First-principles data

* TiN: the TiN(001) surface with 1 O, 1 Si, 2 Ti and 2 H added, and 1 N removed, structure f0c7b1: PBEsol total energy change from the initial state -3.07 eV
* Ge: germanium with 1 B, 1 C and 1 H added, and 2 Ge removed, structure 6b3267: r²SCAN total energy change from the initial state 0.14 eV
* GaN: GaN with 1 Al and 2 H added, and 1 Ga removed, in charge state +2, structure b83d3d: PBEsol total energy change from the initial state -0.18 eV
* Si: silicon with 1 Sb added and 3 Si removed, in charge state +1, structure e19e3b: r²SCAN total energy change from the initial state -0.89 eV
* HfO2: monoclinic HfO2 with 3 C and 1 Ti added, and 1 Hf and 1 O removed, in charge state +2, structure 82ce7a: PBEsol total energy change from the initial state -0.90 eV
* SiC: 4H-SiC with 1 O added, and 2 C and 1 Si removed, in charge state +2, structure ad2e36: r²SCAN total energy change from the initial state -3.58 eV
* ZrO2: monoclinic ZrO2 with 1 N, 1 Ti and 1 H added, and 1 Zr removed, in charge state −2, structure 9dc552: PBEsol total energy change from the initial state -2.29 eV
* SiO2: α-quartz with 2 F and 2 H added, and 1 O removed, in charge state +2, structure d860ff: PBEsol total energy change from the initial state -0.91 eV
* MoS2: monolayer MoS2 with 1 H added and 3 Mo removed, structure 6d1972: r²SCAN total energy change from the initial state -2.87 eV
* Al2O3: α-Al2O3 with 1 C and 1 N added, and 1 Al and 2 O removed, structure ee35d2: PBEsol total energy change from the initial state -0.60 eV
* C: diamond with 1 S, 2 Si and 1 H added, and 3 C removed, in charge state −1, structure fa7d3c: PBEsol total energy change from the initial state 0.30 eV
* BN: monolayer hexagonal BN with 3 Si added, structure 939117: PBEsol total energy change from the initial state -6.71 eV
* Cu: the Cu(111) surface with 1 Cu, 2 O and 1 S added, structure 17988b: PBEsol total energy change from the initial state -0.87 eV
* Ru: the Ru(0001) surface with 1 C, 1 Ru and 3 H added, structure 184bef: PBEsol total energy change from the initial state -0.09 eV
* InSe: monolayer InSe with 2 O added and 1 Se removed, structure 9734fc: r²SCAN total energy change from the initial state -0.88 eV
* In2O3: In2O3 with 1 Ga, 1 O and 1 H added, and 1 In removed, in charge state +1, structure fe0f39: r²SCAN total energy change from the initial state -0.63 eV
* MgO: MgO with 1 B and 2 H added, and 1 Mg removed, in charge state +1, structure f3e6eb: PBEsol total energy change from the initial state -1.81 eV